Computed values

According to ωB97X-D3(BJ), the gas-phase ligand exchange WOCl4 + Al(C2H5)3 → WO(C2H5)Cl3 + Al(C2H5)2Cl has a ΔS of reaction at 1 bar and 298 K of 6.5 J/(mol K) and a zero-point energy difference (products minus reactants) of 4.8 kJ/mol.
At the ωB97X-D3(BJ) level, AlF3 + Si2H6 → Al(SiH3)F2 + SiH3F (silylation, gas phase) shows a ΔS of reaction at 1 bar and 298 K of 20.9 J/(mol K) and a zero-point energy difference (products minus reactants) of 1.1 kJ/mol.
At the ωB97X-D3(BJ) level, SiH3N(CH3)2 + N2H4 → SiH3NHNH2 + HN(CH3)2 (gas-phase protonolysis) shows a ΔS of reaction at 1 bar and 298 K of 8.7 J/(mol K) and a zero-point energy difference (products minus reactants) of -0.1 kJ/mol.
At the ωB97X-D3(BJ) level, SiCl4 + CH3CH(CH3)OH → SiCl3OCH(CH3)2 + HCl (gas-phase protonolysis) shows a ΔS of reaction at 1 bar and 298 K of -17.3 J/(mol K) and a zero-point energy difference (products minus reactants) of -9.4 kJ/mol.
At the ωB97X-D3(BJ) level, Zn(C2H5)2 + CH3OH → Zn(C2H5)(CH3O) + C2H6 (gas-phase protonolysis) shows a ΔS of reaction at 1 bar and 298 K of -3.3 J/(mol K) and a zero-point energy difference (products minus reactants) of 1.3 kJ/mol.
At the ωB97X-D3(BJ) level, the gas-phase abstraction Rh(acac)(cod) + H → Rh(cyclo[CH2CH2CHCHCH2CHCHCH])(acac) + H2 (acac: acetylacetonate, cod: 1,5-cyclooctadiene) shows a ΔS of reaction at 1 bar and 298 K of 33.8 J/(mol K) and a zero-point energy difference (products minus reactants) of -10.4 kJ/mol.
At the ωB97X-D3(BJ) level, the gas-phase abstraction MoOF4 + SiCl3 → MoOF3 + SiCl3F shows a ΔS of reaction at 1 bar and 298 K of 25.1 J/(mol K) and a zero-point energy difference (products minus reactants) of -1.0 kJ/mol.
At the ωB97X-D3(BJ) level, the gas-phase ligand exchange Si(CH3)4 + AlCl3 → SiCl(CH3)3 + Al(CH3)Cl2 shows a ΔS of reaction at 1 bar and 298 K of 31.0 J/(mol K) and a zero-point energy difference (products minus reactants) of -2.2 kJ/mol.
According to ωB97X-D3(BJ), the gas-phase reaction HfI4 + Si(NH2)(OSiH3)3 → Hf(NH2)I3 + SiI(OSiH3)3 (second reactant: a molecular model of an amino group on oxide; surface modeled: silicon oxynitride) (remark: the pair has a much lower bound form, so the molecule may stay on the site instead) has a ΔS of reaction at 1 bar and 298 K of 41.1 J/(mol K) and a zero-point energy difference (products minus reactants) of -4.4 kJ/mol.
At the ωB97X-D3(BJ) level, the gas-phase abstraction Ru(cymene)(tmm) + OH → Ru(cyclo[C(CH(CH3)2)CHCHC(CH2)CHCH])(tmm) + H2O (cymene: p-cymene, tmm: trimethylenemethane) shows a ΔS of reaction at 1 bar and 298 K of 1.1 J/(mol K) and a zero-point energy difference (products minus reactants) of -1.6 kJ/mol.
According to ωB97X-D3(BJ), MoCl5 + SiH2Cl2 → Mo(SiHCl2)Cl4 + HCl (silylation, gas phase) has a ΔS of reaction at 1 bar and 298 K of -20.0 J/(mol K) and a zero-point energy difference (products minus reactants) of -4.6 kJ/mol.
At the ωB97X-D3(BJ) level, the gas-phase ligand exchange TiI4 + Al(N(CH3)2)3 → Ti(N(CH3)2)I3 + Al(N(CH3)2)2I shows a ΔS of reaction at 1 bar and 298 K of 39.6 J/(mol K) and a zero-point energy difference (products minus reactants) of 0.7 kJ/mol.
According to ωB97X-D3(BJ), the exchange reaction ScBr3(g) + Si2H6(g) → ScHBr2(g) + SiH3SiH2Br(g) has a ΔS of reaction at 1 bar and 298 K of 30.0 J/(mol K) and a zero-point energy difference (products minus reactants) of -4.9 kJ/mol.
At the ωB97X-D3(BJ) level, the exchange reaction ZrCl4(g) + AlI3(g) → ZrCl3I(g) + AlClI2(g) shows a ΔS of reaction at 1 bar and 298 K of 20.0 J/(mol K) and a zero-point energy difference (products minus reactants) of 0.2 kJ/mol.
At the ωB97X-D3(BJ) level, the gas-phase ligand exchange Pt(CH3)2(cod) + AlH3 → PtH(CH3)(cod) + AlH2(CH3) (cod: 1,5-cyclooctadiene) shows a ΔS of reaction at 1 bar and 298 K of 37.7 J/(mol K) and a zero-point energy difference (products minus reactants) of 1.8 kJ/mol.
According to ωB97X-D3(BJ), the gas-phase ligand exchange AlH(CH3)2 + Al(C2H5)3 → Al(C2H5)(CH3)2 + AlH(C2H5)2 has a ΔS of reaction at 1 bar and 298 K of 13.5 J/(mol K) and a zero-point energy difference (products minus reactants) of 0.4 kJ/mol.
According to ωB97X-D3(BJ), WOF4 + SiH4 → WO(SiH3)F3 + HF (silylation, gas phase) has a ΔS of reaction at 1 bar and 298 K of 20.9 J/(mol K) and a zero-point energy difference (products minus reactants) of 1.0 kJ/mol.
At the ωB97X-D3(BJ) level, the gas-phase insertion TaBr5 + SiF2 → Ta(SiBrF2)Br4 shows a ΔS of reaction at 1 bar and 298 K of -170.5 J/(mol K) and a zero-point energy difference (products minus reactants) of 7.6 kJ/mol.
According to ωB97X-D3(BJ), the vapor-phase conversion of RhCl(CO)2 and CH3 into Rh(CO)2 and CH3Cl by an abstraction mechanism has a ΔS of reaction at 1 bar and 298 K of -2.9 J/(mol K) and a zero-point energy difference (products minus reactants) of 14.6 kJ/mol.
At the ωB97X-D3(BJ) level, Zn(C2H5)2 + (CH3)2NNH2 → Zn(CH3N(CH3)NH)(C2H5) + C2H6 (protonolysis, gas phase) shows a ΔS of reaction at 1 bar and 298 K of -17.1 J/(mol K) and a zero-point energy difference (products minus reactants) of -2.3 kJ/mol.
According to ωB97X-D3(BJ), the gas-phase reaction Mo(MeCp)(CO)(NO) + Si(NH2)4 → MoH(NHSi(NH2)3)(MeCp)(CO)(NO) (second reactant: a molecular model of an amino group; surface modeled: silicon nitride) has a ΔS of reaction at 1 bar and 298 K of -178.5 J/(mol K) and a zero-point energy difference (products minus reactants) of -3.9 kJ/mol.
At the ωB97X-D3(BJ) level, the vapor-phase conversion of MoBr4 and SiH3 into MoBr3 and SiH3Br by an abstraction mechanism shows a ΔS of reaction at 1 bar and 298 K of 13.3 J/(mol K) and a zero-point energy difference (products minus reactants) of 9.3 kJ/mol.
According to ωB97X-D3(BJ), the gas-phase addition WO2Cl2 + HCl → WO(OH)Cl3 has a ΔS of reaction at 1 bar and 298 K of -136.4 J/(mol K) and a zero-point energy difference (products minus reactants) of 12.1 kJ/mol.
According to ωB97X-D3(BJ), SiH2Cl2 + (CH3)3CNH2 → SiHCl2NHC(CH3)3 + H2 (gas-phase protonolysis) has a ΔS of reaction at 1 bar and 298 K of -50.9 J/(mol K) and a zero-point energy difference (products minus reactants) of -19.2 kJ/mol.
According to ωB97X-D3(BJ), the gas-phase reaction Hf(CH3O)(MeCp)2(CH3) + HOSiH2OSiH2OH → Hf(OSiH2OSiH2OH)(MeCp)2(CH3) + CH3OH (second reactant: a molecular model of a pair of neighbouring silanols; surface modeled: silica) has a ΔS of reaction at 1 bar and 298 K of -39.9 J/(mol K) and a zero-point energy difference (products minus reactants) of 2.9 kJ/mol.
At the ωB97X-D3(BJ) level, the gas-phase ligand exchange Pt(acac)2 + AlH(CH3)2 → PtH(acac) + Al(acac)(CH3)2 (acac: acetylacetonate) shows a ΔS of reaction at 1 bar and 298 K of 42.8 J/(mol K) and a zero-point energy difference (products minus reactants) of -0.4 kJ/mol.
At the ωB97X-D3(BJ) level, the oxidative addition of HI to Ir(acac)(CO)2 to form IrH(acac)I(CO)2 in the gas phase (acac: acetylacetonate) (remark: the path may end in a higher isomer of the product) shows a ΔS of reaction at 1 bar and 298 K of -152.8 J/(mol K) and a zero-point energy difference (products minus reactants) of 12.0 kJ/mol.
According to ωB97X-D3(BJ), the gas-phase reaction RuCp2 + Si(NH2)4 → Ru(NH2)Cp + Si(NH2)3(cyclo[CHCHCHCHCH]) (second reactant: a molecular model of an amino group; surface modeled: silicon nitride) has a ΔS of reaction at 1 bar and 298 K of 75.6 J/(mol K) and a zero-point energy difference (products minus reactants) of -9.4 kJ/mol.
According to ωB97X-D3(BJ), AlH(CH3)2 + CH3OH → AlH(CH3O)(CH3) + CH4 (gas-phase protonolysis) has a ΔS of reaction at 1 bar and 298 K of -28.3 J/(mol K) and a zero-point energy difference (products minus reactants) of 1.8 kJ/mol.
According to ωB97X-D3(BJ), gas-phase abstraction from RuOF4 by atomic hydrogen to form RuOF3 and HF has a ΔS of reaction at 1 bar and 298 K of 72.0 J/(mol K) and a zero-point energy difference (products minus reactants) of 13.2 kJ/mol.
According to ωB97X-D3(BJ), the gas-phase silylation MoCp(CO)2(NO) + SiH4 → Mo(SiH3)(CO)2(NO) + CpH has a ΔS of reaction at 1 bar and 298 K of 40.7 J/(mol K) and a zero-point energy difference (products minus reactants) of 0.8 kJ/mol.
At the ωB97X-D3(BJ) level, the addition reaction WOF4 + BH3 → WH(BH2O)F4 in the gas phase shows a ΔS of reaction at 1 bar and 298 K of -115.8 J/(mol K) and a zero-point energy difference (products minus reactants) of 9.9 kJ/mol.